Simulation summary

RPA+ on r²SCAN's orbitals run on hexagonal La2O3, La-vacancy-assisted migration of La-site Al, charge state -3 (remark: The lowest form's or the saddle's largest moves, in the smaller cell and then in HSE06, add up to over 0.8 Å, so HSE06's value is less sure; this method missed its lab check) finished: migration barrier (within the (0 0 1) plane) = 1.61 eV
r²SCAN with HSE06 band edges run on α-Al2O3 (#167), W_i finished: unpaired electrons (charge +6) = 0.00, unpaired electrons (charge +5) = 1, unpaired electrons (charge +2) = 2, unpaired electrons (charge +1) = 1, unpaired electrons (charge 0) = 0.00, unpaired electrons (charge -2) = 0.00
r²SCAN+rVV10 with HSE06 band edges run on SrSbS2F (P-1), interstitial H, in the growth that favours it most (remark: further charges may be stable) finished: formation energy with Fermi level in mid gap = 0.77 eV
r²SCAN+rVV10 run on (100) Ba5As4 surface (#64), outermost layer As, subsurface 2 Ba finished: tensile surface stress averaged over directions = 0.2 N/m